Sn3Ge2Si7 [P3m1], Al substituting for Si (site 7 of 7), 1 in 21; r²SCAN; cell parameter a: 4.067 Å; lattice constant c: 20.18 Å; average bond length at the dopant site (4 nearest neighbors): 2.540 Å; change in cell volume per atom: 0.477 %
Ra2Sn [Fm-3m], (110) surface, 9.0 Å film; r²SCAN (remark: doubtful); mean density of states in a window of roughly ±0.2 eV centred on EF: 0.496 states/eV per atom
AlCaPt, (100) film, roughly 7 angstroms thick; SOGGA; mean density of states in a window of roughly ±0.2 eV centred on EF: 0.701 states/eV per atom
(010) BrHORb2 surface [P21/m], slab thickness = 8.8 Å; HSE; calculated direct band gap: 4.601 eV
C5Hf6O [C2/m], V(Hf)^{0} defect (site 1 of 2), simulation box of 36 atoms; GGA-PBEsol; mean density of states in a window of roughly ±0.4 eV centred on EF: 0.194 states/eV per atom
AuPt6W [P4/mmm], Pd(Au) defect, 1 out of 4; GGA-PBEsol; substitutional energy: -0.2 eV
HfMoO4 [Cmmm], (100) surface, 13.4 Å film; r2SCAN+rVV10; mean density of states in a window of roughly ±0.2 eV centred on EF: 0.301 states/eV per atom; degree of spin polarisation around EF: 100 %; largest single-site spin moment (m_max): 1.343 μ_B
Au5CuY8Zn2 [I4/mmm]; r²SCAN; calculated energy gap: 0.0 eV
cubic CZr2; PET-OMat-S (machine-learned potential); E_form: -0.7 eV atom⁻¹
As2In5P2Sb [Cm]; GGA-PBEsol; E_form: -0.2 eV atom⁻¹
Au3Ag2 [P4/m], (110) surface, 4.5 Å film; DFT-LDA (remark: doubtful: it includes the strain energy of another functional's geometry); specific surface energy: 1.7 J m-2
CMn2Zn [R3m]; GGA-PBEsol; V/N: 11 Å³/atom
MgO3Zn2 [P-3m1], V(Zn)^{0} defect (site 2 of 2), simulation box of 48 atoms; r²SCAN; total magnetic moment per cell: 2 μ_B; largest single-site spin moment (m_max): 0.191 μ_B
Nb2S [P4/nmm]; rVV10; mean density of states in a window of roughly ±0.4 eV centred on EF: 0.627 states/eV per atom
GaMg4Pt2Si [P-6m2], V(Pt)^{0} defect (next to 3 Ga), simulation box of 32 atoms; revTPSS; mean density of states in a window of roughly ±0.4 eV centred on EF: 0.228 states/eV per atom
TiV [P4/nmm], (001) surface, 6.4 Å film; r²SCAN; work function: 3.3 eV